Computed values

AlB2-type ScB2(10-11) surface
functional: r²SCAN
r²SCAN ΔE_ads(O): -2.82 eV